Computed values

Compound; Space group; Theory; Remark; Double layer's capacitance in RPBE [μF/cm²]; Potential of zero charge in RPBE [V]
Ta4Ni25; I-43m; RPBE; on (100); 17.1; -0.10
InSb-IV; Cmcm; RPBE; on (001); 14.0; -0.94
PdPt2Ag12Au21; P-1; RPBE; on (100); 14.4; 0.04
Dy2Ir3Ga9; Cmcm; RPBE; on (110); 16.8; -0.73